crystal  space group  case  measured  theory  remark  result
Pb2Si5C  Cmm2  on the lattice of Sn2Si5C  -  r2SCAN  -  mean density of states in a window of roughly ±0.2 eV centred on E_F 0.165 states/eV per atom
TiCu2Cl6  R3  -  -  r²SCAN+D3(BJ)  -  density 3.316 g/cm³; average distance from each atom to its closest neighbor 2.226 Å; length of lattice vector a 6.241 Å; c-axis length 17.27 Å; mean distance d_avg of the 6 nearest atoms from the Ti site 2.365 Å
AlWO4  Cmmm  -2% biaxial strain in the (001) plane  -  r²SCAN-L  -  mean density of states in a window of roughly ±0.2 eV centred on E_F 0.161 states/eV per atom; E_strain 13.85 meV/atom; half-trace of the in-plane stress tensor (compression negative) -10.71 GPa
V2NbTaC3  R3m  -  -  PET-MAD-S 1.6 (machine-learned potential)  -  shear modulus (VRH average) 119.5 GPa; Hill Young's modulus E_H 303.1 GPa; elastic constant C11 425.6 GPa; elastic constant C12 117.4 GPa; elastic constant C13 122.0 GPa; elastic constant C33 387.7 GPa
zinc silicon nitride  I-42d  at 5 GPa  -  PBEsol  -  calculated E_g (direct) 3.340 eV
cesium strontium iodide  Cmcm  -  -  PBEsol  without LO-TO splitting  highest Γ-point phonon frequency 131 cm⁻¹
Ga5N4As  Imm2  -  -  PET-OMat-S (machine-learned potential)  -  θ_D from elastic constants 514.6 K
copper aluminium diselenide  P42/m  +1.5% biaxial strain in the (001) plane  unstrained CuAlSe2 (I-42d): band gap = 2.72 eV (298 K, direct)  HSE06  -  calculated E_g (direct) 4.072 eV; E_strain 0.467 meV/atom; half-trace of the in-plane stress tensor (compression negative) 0.166 GPa
AlInSb2  P-4m2  -1% biaxial strain in the (001) plane  unstrained Al0.5In0.5Sb (alloy, F-43m): hole mobility = 80 cm²/(V s) (298 K)  PBEsol on HSE06 bands+SOC  -  electron mobility averaged over all directions at 300 K 4460 cm²/Vs; average in-plane electron mobility at 300 K (strain plane) 4395 cm²/Vs; μ_e at 300 K (⊥ strained plane) 4589 cm²/Vs; isotropically averaged hole mobility (T = 300 K) 966.2 cm²/Vs; hole mobility at 300 K averaged over directions in the strained plane 1098 cm²/Vs; mobility of holes along the normal to the strained plane at T = 300 K 702.1 cm²/Vs
xenon difluoride  I4/mmm  at 6 GPa  -  LDA  -  calculated band gap E_g 1.75 eV
Sc2SeS  R-3m  -  -  PBEsol  -  bulk elastic modulus 98 GPa
AuPtHf2  Cmmm  -  -  PBEsol  doubtful: it relaxed to a cell whose proportions differ from the given one's by over 8%  shear sound speed (polycrystalline) 1.220 km s⁻¹; θ_D from elastic constants 156.4 K
MgTiRuIr  F-43m  +2% biaxial strain in the (111) plane, other dimensions held  -  LDA+SOC  -  mean density of states in a window of roughly ±0.2 eV centred on E_F 0.757 states/eV per atom; mean magnitude of the group velocity on the Fermi surface 3.990 10⁵ m/s
W4S3Se5  P3m1  -1.2% biaxial strain in the (0001) plane  -  rVV10  -  frequency of the lowest Γ-point optical mode (negative values denote imaginary frequencies) 15.20 cm⁻¹
AlZnCu4  C2/m  -1.5% biaxial strain in the (100) plane  -  LDA  -  calculated band gap E_g 0.00 eV
CuAgB2S2Se2  C2  -0.8% biaxial strain in the (010) plane  -  r2SCAN  -  first-shell B bond distance (max.) 2.106 Å; strain perpendicular to the (010) plane 1.030 %